Simulation summary

Within r2SCAN, YAuZn2 in Cmcm, no. 63 is found to have a formation energy of -0.59 eV per atom. Within r2SCAN, the 193Ir Mössbauer parameters of Ti4IrZn3 in P4/mmm, no. 123 is found to have a δ(Ir) relative to metallic Ir of 2.01 mm/s. Na4TiS4 in P-421c was studied in HSE06, where its computed minimum direct energy gap equals 3.40 eV and its computed band gap with SOC equals 3.38 eV. Within r2SCAN, Zr5Fe4Rh in P4/mmm, no. 123 is found to have a mean interband ε″ (800–2500 nm) of 32. Y5Ru2 in C2/c, no. 15 was studied in r2SCAN, where its V/N equals 26.1 A^3/atom. GaVI4 in P2/m, no. 10 was studied in r2SCAN+U+rVV10, where its V/N equals 33.4 A^3/atom. Ta2RhSi2 in C2/m, no. 12 was studied in r2SCAN, where its average Bader charge of Ta equals 1.13 e, its average Bader charge of Rh equals -1.45 e and its average Bader charge of Si equals -0.41 e. Within r2SCAN, Gd2YN3 in P-3m1 is found to have a Gd 5d PDOS at EF (states/eV/Gd atom) of 0.009, a Gd 4f PDOS at EF (states/eV/Gd atom) of 0.002, an Y 4d PDOS at EF (states/eV/Y atom) of 0.007 and a N 2p PDOS at EF (states/eV/N atom) of 0.021.